## substrate-free 1L 2H-MoTe2 with one Hf adatom
dielectric-dependent range-separated hybrid r²SCAN results
remark: the same atoms are lower as another defect; such values missed their lab check
trap level Et − Ev (0/+1): 1.13 eV
trap depth Ec − Et (0/+1): 0.77 eV
vacuum-aligned ε(+1/0): -4.27 eV

## isolated neutral N–Ga atom pair, spin-polarized (unrestricted), lowest state found
scalar-relativistic LDA results
remark: unlike r2SCAN's
N↑ − N↓ at 1.5 Å separation: 0.00

## isolated neutral Y–Bi atom pair, spin-polarized (unrestricted), lowest state found
scalar-relativistic r²SCAN results
⟨S²⟩ at 0.8 Å: 2.00
⟨S²⟩ at 0.9 Å: 2.00
⟨S²⟩ at 1 Å: 2.00
⟨S²⟩ at 1.1 Å: 2.01
⟨S²⟩ at 1.2 Å: 2.01
⟨S²⟩ at 1.3 Å: 2.01

## rutile germanium(IV) oxide, Sb_Ge defect, q = +1, defect density 1×10²⁰ cm⁻³, without phonon-carrier scattering
PBEsol (partly with r²SCAN force constants) + T-matrix and Boltzmann transport results
remark: the same calculation in r2SCAN missed its lab check on dopants that give free carriers
mean rate of pure mass-difference scattering of phonons by defects at 1.5 THz: 0.10 ns⁻¹
mean rate of pure mass-difference scattering of phonons by defects at 2 THz: 0.36 ns⁻¹
mean rate of pure mass-difference scattering of phonons by defects at 3 THz: 3.2 ns⁻¹
mean rate of pure mass-difference scattering of phonons by defects at 4 THz: 27 ns⁻¹
mean rate of pure mass-difference scattering of phonons by defects at 6 THz: 23 ns⁻¹
mean rate of pure mass-difference scattering of phonons by defects at 8 THz: 13 ns⁻¹

## first intermediate in the aqueous oxidation of the Ge-Si bond of GeH(GeH3)2-SiH3 (a cluster model of SiGe) by HO2⁻, 3 further explicit waters, etchant at 1 mol/L, multistep oxidation; at this point: with the bond whole
B3LYP-D4/C-PCM results
r(Ge–Si_leaving): 2.425 Å

## gas-phase electron-impact dissociative ionization AlHCl + e⁻ → Cl⁺ + AlH + 2e⁻
ωB97M-V//ωB97X-D3(BJ) results
remark: not checked against measurements
thermochemical threshold Eth(0 K): 16.51 eV

## the reaction ScCpCl* → ScCl* + (Cp)* on Al/Sc-terminated Al3Sc(111)
RPBE//rev-vdW-DF2 results
remark: DFT didn't follow the whole path
barrier height from the adsorbed reactant to the transition state: 1.96 eV

## gas-phase reaction SeH(OEt) → Se + EtOH
transition-state theory on PBE0-D3(BJ) results
remark: not checked against measurements; the products need a change of spin
log10 of the first-order rate coefficient at the high-pressure limit, in s⁻¹, at 200 °C: -5.4
log10 of the first-order rate coefficient at the high-pressure limit, in s⁻¹, at 300 °C: -2.1
log10 of the first-order rate coefficient at the high-pressure limit, in s⁻¹, at 400 °C: 0.1

## gas-phase reaction Al(nBu)Cl2 → AlHCl2 + C4H8, C4H8: 1-butene
PBE0-D3(BJ) results
imaginary frequency of the transition state (absolute value): 628 1/cm
RTS(C-H) for bond breaking: 1.759 Å
RTS(Al-C) for bond breaking: 2.064 Å
RTS(Al-H) for bond formation: 1.651 Å

## gas-phase dissociation AlMe2(OH2) → AlMe(OH2) + CH3
ωB97M-V//ωB97X-D3(BJ) results
remark: not checked against measurements
BDE(0 K): 1.98 eV

## Al in place of Hf paired with a vacancy of O at the 180° domain wall on (100) in polar orthorhombic (Pca21) Hf0.5Zr0.5O2, with the tetragonal pattern kept and the polar layers in register, cations ordered in planes that alternate along c, charge +1, defect at (0, 0, 0) and (0.25, -0.25, -0.25) of the non-polar parent's cell, 3-fold O site, one defect per 51 Å² of wall
HSE06 on r²SCAN+rVV10 geometries results
remark: not checked against measurements; the wall slides freely from some places; the fixed cell favours places midway through a step; the wall is held partway through a step, so it depends on the defects' spacing; uncorrected for its images' field, which can attract the wall
binding energy of the defect to the domain wall, positive for attraction: 0.326 eV

## dissociation of adsorbed BH3 into adsorbed BH2 and H on O-precovered Mo(110) (8.0 O atoms per nm²), 1.12 nm² surface supercell
RPBE//rev-vdW-DF2 results
remark: not checked against measurements; the layer rearranges into a higher form than its reference, and a lower one may exist
ΔrE for separately adsorbed species: -0.12 eV

## tetragonal copper dialuminide [No. 140], Cu-Al divacancy
DFT (r2SCAN) results
remark: not checked against measurements; a lower path may exist
activation volume of migration in the basal plane: 4.0 Å3
harmonic TST attempt frequency (Vineyard) for basal-plane hops: 3.6 THz
magnitude of the imaginary frequency at the saddle point for basal-plane migration: 3.5 THz

## clean Cu(111) surface, O atom (in MoO2; bonded to Mo) of the adsorbed product of the step MoO2Cl* → MoO2* + Cl* (earlier: MoO2Cl2 dissociates at its bond to Cl), θ = 1.14 nm⁻²
r²SCAN ΔSCF on r²SCAN+rVV10 geometries results
remark: not checked against measurements; the product may have lower forms
ΔBE(O 1s) vs. O bonded to Mo in MoO2Cl2(g) (adsorbate-free surface work function Φ added): -4.43 eV
initial-state component of the O 1s binding energy shift with respect to O bound to Mo in gaseous MoO2Cl2, vacuum-referenced by adding the adsorbate-free surface's work function: -1.51 eV
final-state term of ΔBE(O 1s) vs. O bonded to Mo in gas-phase MoO2Cl2, after adding the work function Φ of the adsorbate-free surface: -2.92 eV

## gaseous HfF4(py), name: tetrafluoro(pyridine)hafnium
ωB97M-V//ωB97X-D3(BJ) results
C(2p) character of the hole left by vertical ionisation: 98 %
root-mean-square orbital radius r_rms of the electron removed by vertical ionization: 1.7 Å

## a-SiO2 with a surface OH coverage of 4.1 per nm², reaction OH* + Hacac → acac* + H2O (Hacac = acetylacetone (enol)), 1.45 nm² surface unit cell
rev-vdW-DF2//r²SCAN+rVV10 results
remark: r2SCAN+rVV10 missed its lab check on barriers; a higher saddle may lie on the way; one patch of a glass that a learned potential made; the slab has a lower form
activation barrier from the adsorbed state: 1.36 eV
apparent activation energy relative to the separated reactants: 0.30 eV

## amorphous-phase Ga2O3, O atom (bonded to 3 Ga; 2.98 Å from the defect) at interstitial H (charge -1; as H on metal; nearest metals Ga at 1.6 Å, Ga at 2.8 Å, Ga at 2.9 Å, Ga at 3.0 Å and Ga at 3.2 Å)
DFT (r2SCAN) results
remark: not checked against measurements; a learned potential made the glass; usually not the lowest form at this charge; without the cell's charged background, about 0.2 eV higher per unit of positive charge; with the core hole its sign may differ
initial-state O 1s core-level binding energy shift relative to the O average in the defect-free film: -0.01 eV
O 1s binding energy shift in the initial-state approximation, relative to the same atom without the defect: -0.13 eV

## gas-phase electron-impact dissociative ionization AlCl3(C2H4) + e⁻ → Cl⁺ + AlCl2(C2H4) + 2e⁻
B2GP-PLYP-D3(BJ)//ωB97X-D3(BJ) results
remark: not checked against measurements
thermochemical threshold Eth(0 K): 17.30 eV

## gas-phase ion-pair formation e⁻ + HfCl4(py) → HfCl4⁻ + pyridine⁺ + e⁻, py: pyridine
B2GP-PLYP-D3(BJ)//ωB97X-D3(BJ) results
remark: not checked against measurements
thermochemical threshold Eth(0 K): 9.17 eV

## a-InGaO (In:Ga = 3:1), O atom (bonded to 1 In and 2 Ga; 3.87 Å from the defect) at an O vacancy holding one H (charge -1; as H on metal; the missing O was bonded to 3 In and 1 Ga; nearest metals Ga at 1.3 Å, In at 1.7 Å, In at 2.6 Å, In at 2.6 Å and In at 3.7 Å)
DFT (r2SCAN) results
remark: such values missed their lab check; a learned potential made the glass; metals trap two of the electrons, and in HSE06 such forms are almost never as stable as charge +1
¹⁷O quadrupolar coupling constant C_Q: 5.80 MHz
asymmetry ηQ of the quadrupole coupling tensor: 0.29

## tBuOH adsorbed on fluorinated monoclinic HfO2(-111), with 18.3 F per nm², undissociated, 0.76 molecules/nm²
r²SCAN+rVV10 results
remark: the surface is metastable, as it has a lower form; a bond of the surface opens
slab deformation energy: 0.81 eV
adsorbate contribution to the deformation energy: 0.16 eV
interaction energy (E_int) of the distorted fragments, adsorbate and surface: -2.40 eV
dispersion component of the adsorption energy from the nonlocal correlation functional: -0.41 eV

## isolated neutral Fe–As atom pair, lowest-energy electronic solution found, vs. two non-interacting atoms
scalar-relativistic ωB97M-V results
remark: not checked against measurements
pair interaction energy at an interatomic distance of 0.25 Å: 8972.7 eV
pair interaction energy at an interatomic distance of 0.3 Å: 5855.2 eV
pair interaction energy at an interatomic distance of 0.35 Å: 4012.6 eV
pair interaction energy at an interatomic distance of 0.4 Å: 2706.2 eV
pair interaction energy at an interatomic distance of 0.45 Å: 1878.5 eV
pair interaction energy at an interatomic distance of 0.5 Å: 1347.3 eV

## gas-phase reaction MoO2Br2 + HOSiH2OSiH2OH → MoO2(OSiH2OSiH2OH)Br + HBr, second reactant: a molecular model of a pair of neighbouring silanols; surface modeled: silica
ωB97X-D3(BJ) results
remark: another of the model's groups binds in the highest saddle, which may lie too low
activation entropy at 298 K and 1 bar relative to the separated reactants on the singlet surface: -212.1 J/(mol K)
ZPE(TS) − ΣZPE(isolated reactants) for the singlet path: -8.0 kJ/mol

## the reactant complex of the gas-phase insertion RhCl(PF3)2 + SiH2 → Rh(SiH2Cl)(PF3)2, singlet
PBE0-D3(BJ)//ωB97X-D3(BJ) results
remark: not checked against measurements
H − H(separated reactants) at 298 K: -235.7 kJ/mol